formula  case  theory  result
SiO₂  O knock-on, alpha-quartz phase, 2 bonds to silicon, simulation cell of 180 atoms at 0 K, initial velocity roughly 3° from [101̄0] and 28° from head-on to a bonded neighbour, Si atom 1.4 Å forward along that line and 0.8 Å off it, one run with recoil energy 35.7 eV  r²SCAN molecular dynamics  kinetic energy of the struck atom (at 313.4 fs) 0.13 eV
InGaAs₂  As knock-on, CuAu-ordered zinc blende lattice, site with 2 Ga and 2 In neighbours, 144-atom simulation cell at 0 K, 11.9 eV recoil launched along [1 -0.03 0.14], 47° from the nearest bond direction, its line passing 1.8 Å from the Ga atom 4.5 Å in front, single trajectory  r²SCAN molecular dynamics  kinetic energy of the struck atom (at 678.45 fs) 0.07 eV